First-principles data

PET-OMat-S (machine-learned potential) gives a neutral vacant boron site (Vac_B) (site 2 of 5) in B₅N₂P₂As (Cm) (40-atom cell, from the pure elements) a formation energy of 0.74 eV. GGA-PBE gives the (110) surface of ScInN2 (P4/mmm) (4.5 Å film) an electron affinity of 3.49 eV.